With the study of doping limits (r2SCAN, against HSE06's band edges), we obtain for rhombohedral LaGaO3 in R-3c, #167 an n-type doping limit below the conduction band minimum of 1.24 eV and a Fermi-level limit for hole doping, measured upward from the top of the valence band of 1.20 eV. Calculations on TiO2-II in Pbcn, #60 with the study of doping limits (r2SCAN, against HSE06's band edges) yield an n-type doping limit below the conduction band minimum of -0.19 eV, a Fermi-level limit for hole doping, measured upward from the top of the valence band of 1.58 eV and a doping limit (lesser of n-type and p-type) of -0.19 eV. Calculations on AlS in R3m, #160 with the study of doping limits (r2SCAN+rVV10, against HSE06's band edges) yield an n-type doping limit below the conduction band minimum of -0.86 eV and a Fermi-level limit for hole doping, measured upward from the top of the valence band of 0.07 eV. With the study of doping limits (r2SCAN, against HSE06's band edges), we obtain for Mg2HgZnS4 in I-42m an n-type doping limit below the conduction band minimum of 0.07 eV, a Fermi-level limit for hole doping, measured upward from the top of the valence band of 0.39 eV and a higher of the two doping limits, each measured into the gap from its band edge of 0.39 eV. Calculations on ZnIn2GeN4 in I-42m with the study of doping limits (r2SCAN, against HSE06's band edges) yield an n-type doping limit below the conduction band minimum of -1.32 eV and a Fermi-level limit for hole doping, measured upward from the top of the valence band of 1.41 eV. Calculations on ordered In0.5Al0.5N in Pna21, #33 with the study of doping limits (r2SCAN+rVV10, against HSE06's band edges) yield an n-type doping limit below the conduction band minimum of -1.34 eV and a Fermi-level limit for hole doping, measured upward from the top of the valence band of 0.21 eV. With the study of doping limits (r2SCAN+rVV10, against HSE06's band edges), we obtain for SrBi2Te4 in R-3m, #166 an n-type doping limit below the conduction band minimum of 0.44 eV, a Fermi-level limit for hole doping, measured upward from the top of the valence band of 0.59 eV and a higher of the two doping limits, each measured into the gap from its band edge of 0.59 eV. With the study of doping limits (r2SCAN, against HSE06's band edges), we obtain for Cd2BeO3 in Cmc21 an n-type doping limit below the conduction band minimum of -1.25 eV, a Fermi-level limit for hole doping, measured upward from the top of the valence band of 0.68 eV and a doping limit (lesser of n-type and p-type) of -1.25 eV. With the study of doping limits (r2SCAN, against HSE06's band edges), we obtain for Mg3(AsO4)2 in R-3m, #166 an n-type doping limit below the conduction band minimum of 0.78 eV and a Fermi-level limit for hole doping, measured upward from the top of the valence band of 2.12 eV. With the study of doping limits (r2SCAN+rVV10, against HSE06's band edges), we obtain for Mg2HgTe3 in Cc, #9 an n-type doping limit below the conduction band minimum of 0.30 eV, a Fermi-level limit for hole doping, measured upward from the top of the valence band of 0.25 eV and a doping limit (lesser of n-type and p-type) of 0.25 eV. Calculations on BaB4Se7 in Pmn21, #31 with the study of doping limits (r2SCAN, against HSE06's band edges) yield an n-type doping limit below the conduction band minimum of 1.44 eV, a Fermi-level limit for hole doping, measured upward from the top of the valence band of -0.21 eV and a higher of the two doping limits, each measured into the gap from its band edge of 1.44 eV. With the study of doping limits (r2SCAN, against HSE06's band edges), we obtain for Li2MgSnS4 in I-4, #82 an n-type doping limit below the conduction band minimum of 0.985 eV and a Fermi-level limit for hole doping, measured upward from the top of the valence band of 1.21 eV.